Calculations on NiZnGa [#131] with r²SCAN+rVV10 yield an average DOS within approximately ±0.4 eV of the Fermi level of 0.358 states/eV per atom.
Calculations on ScPd [Pm-3m] with WC+SOC yield a theoretical energy gap of 0.0 eV. Experiment gives it a band gap of 0 eV (CsCl type, a metal, no gap).
With PET-OMat-S (machine-learned potential), we obtain for HfNiCuAl [P-3m1] a bulk elastic modulus of 139 GPa.
Calculations on Ti2CuZn3 [#166] with r2SCAN yield an average volume per atom of 14 Å³/atom.
Calculations on Rh2AlIn [P-3m1] (3 + 3 superlattice) with MACE-MPA-0 (machine-learned potential) yield a formation energy per atom of -0.7 eV per atom.
With r2SCAN, we obtain for Cu3FeS4 [#215] a C44 of 20.26 GPa, a highest phonon frequency at q = 0 for the cell used in the calculation of 353.7 cm-1, a largest single-site spin moment (m_max) of 2.940 μB, an atomic orbital magnetic moment (most magnetic element) of 0.011 μB, a Poisson's ratio (Voigt–Reuss–Hill average) of 0.275 and an isotropic aggregate VP of 4.256 km/s.
Calculations on Mn2FeCo [#38] (1 + 1 superlattice) with PBEsol yield an average volume per atom of 10 Å³/atom.
With rMS-RPBEl, we obtain for BaSrC4 [#8] (1 + 1 superlattice) (remark: doubtful) a hole eff. mass (directional harmonic avg.) of 2.823 m_0.
With HSE06, we obtain for Ti2AgAu [#25] (1 + 1 superlattice) a theoretical energy gap of 0.0 eV.
With r2SCAN, we obtain for Sr2GaNbO6 [#225] a formation energy per atom of -3.0 eV per atom.
Calculations on Ti2Pd2SiGe [P21/m] (2 + 2 superlattice) with PET-OMat-S (machine-learned potential) yield a ΘD (elastic) of 411.1 K.
Calculations on CrFeIr6 [#51] (2 + 2 superlattice) with PBEsol (remark: not the ground state) yield a formation energy per atom of -0.1 eV per atom.